{"compound": "Sr3V2O3S4", "space_group": "No. 173", "system": "T/K = 300", "method": "DFT (r2SCAN)", "Λ_median of heat-carrying phonons [nm]": 18, "median speed of heat-carrying phonons [km/s]": 2.1, "median phonon lifetime (heat-carrying modes) [ps]": 7.8}
{"compound": "ZnFeP2O7", "space_group": "No. 2", "system": "T/K = 600", "method": "r²SCAN+U", "Λ_median of heat-carrying phonons [nm]": 2.9, "median speed of heat-carrying phonons [km/s]": 2.8, "median phonon lifetime (heat-carrying modes) [ps]": 1.1}
{"compound": "Cs2SeCl6", "space_group": "No. 225", "system": "T/K = 300", "method": "r²SCAN+rVV10", "Λ_median of heat-carrying phonons [nm]": 8.5, "median speed of heat-carrying phonons [km/s]": 1.6, "median phonon lifetime (heat-carrying modes) [ps]": 5.0}
{"compound": "Ir5Sn7", "space_group": "No. 107", "system": "T/K = 600", "method": "DFT (r2SCAN)", "Λ_median of heat-carrying phonons [nm]": 14, "median speed of heat-carrying phonons [km/s]": 2.2, "median phonon lifetime (heat-carrying modes) [ps]": 6.3}
{"compound": "KCeSiS4", "space_group": "No. 4", "system": "T/K = 300", "method": "r²SCAN+rVV10", "Λ_median of heat-carrying phonons [nm]": 15, "median speed of heat-carrying phonons [km/s]": 2.0, "median phonon lifetime (heat-carrying modes) [ps]": 6.3}
{"compound": "BiPdSbO6", "space_group": "No. 149", "system": "T/K = 300", "method": "DFT (r2SCAN)", "Λ_median of heat-carrying phonons [nm]": 27, "median speed of heat-carrying phonons [km/s]": 2.3, "median phonon lifetime (heat-carrying modes) [ps]": 13}
{"compound": "IrP2", "space_group": "No. 14", "system": "T/K = 600", "method": "DFT (r2SCAN)", "Λ_median of heat-carrying phonons [nm]": 130, "median speed of heat-carrying phonons [km/s]": 3.5, "median phonon lifetime (heat-carrying modes) [ps]": 33}
{"compound": "zircon-type NdVO4", "system": "T/K = 300", "method": "DFT (r2SCAN)", "Λ_median of heat-carrying phonons [nm]": 46, "median speed of heat-carrying phonons [km/s]": 3.5, "median phonon lifetime (heat-carrying modes) [ps]": 12}